Calculated properties

MgCoO2 in Pmn21, (100) surface, 8.2 Å film by PBE (remark: not the ground state) → ionization energy 3.74 eV
alpha-diarsenic tritelluride(100) surface, 20.9 Å slab by PBE → ionization energy 4.80 eV
NaBiF6 in Fm-3m, (001) surface, 8.6 Å film by PBEsol → ionization energy 10.03 eV
MoSTe, two-dimensional structure by r2SCAN (remark: doubtful) → ionization energy 5.58 eV